Calculated properties

We ran r2SCAN+rVV10 on Cd3Se2Te (P3m1) and found that its magnetization M is 0.0 μB/atom.
When AgGdTe2(001) (P-421m) is calculated with r2SCAN, the ionization potential (IP) is 5.3 eV.
When the (30-31) surface of UIr3B2 (P6/mmm) is calculated with r2SCAN, the γ_surf is 2.1 J/m^2.
We ran r2SCAN, of the electrons alone, at long wavelengths on SbScSe3 (R3m) and found that its birefringence Δn is 0.732 and its refr. index is 3.483.